Computed values

TASK predicts that C substituting for O, with H added, near the a-SiO<sub>2</sub>/a-InGaZnO<sub>4</sub> interface (1.2 Å into the a-SiO<sub>2</sub> from interface 1) (remark: one site in one model; a metastable level in HSE06; the passivant doesn't stay bonded at the defect; the defect moves or rebonds away from this site; includes a wider rearrangement of the stack; an unsure charge correction; the same calculation in HSE06 missed its lab check) has a +5/+4 trap level above the valence band edge of amorphous InGaZnO<sub>4</sub> of 1.98 eV.